Simulation summary

r2SCAN+rVV10 run on MgHg4Se5 (I-4m2), (103) surface, terminated by Se over Hg and Se finished: work function = 6.32 eV
DFT-r2SCAN run on YNiSn (P-62m), (10-10) surface, terminated by YNiSn over Sn finished: work function = 3.87 eV
DFT-r2SCAN run on ZnMn2Se4 (Fd-3m), (110) surface, terminated by ZnMnSe2 over Se finished: work function = 5.34 eV
DFT-r2SCAN run on HfRuSi (P-62m), (10-10) surface, terminated by Hf over Si finished: work function = 4.05 eV
DFT-r2SCAN run on Y3NiZn3Ge2 (P-62m), (11-20) surface, terminated by Zn over 2 Y finished: work function = 2.71 eV
r2SCAN+rVV10 run on rock-salt yttrium monotelluride (Fm-3m), (111) surface, terminated by a half layer of Te over Y finished: work function = 4.33 eV
DFT-r2SCAN run on hcp magnesium (P6_3/mmc), (10-11) surface, terminated by Mg over Mg finished: work function = 3.82 eV [measured: Mg (P63/mmc): work function = 3.7 eV (approximate value)]
DFT-r2SCAN run on LaMgZn (P-62m), (11-21) surface, terminated by MgZn over La finished: work function = 3.50 eV
DFT-r2SCAN run on LuAgSn (P-62m), (10-10) surface, terminated by LuAgSn over Ag finished: work function = 3.72 eV
DFT-r2SCAN run on Ca2Cu2Al3 (C2/m), (001) surface, terminated by Cu over Ca finished: work function = 2.90 eV
DFT-r2SCAN run on WC-type molybdenum mononitride, (10-11) surface, terminated by Mo over N finished: work function = 3.78 eV [measured: MoN (phase not stated): work function = 5.33 eV (capacitor top electrode material)]
DFT-r2SCAN run on Ni2ZrAl (Fm-3m), (111) surface, terminated by Ni over Al finished: work function = 4.23 eV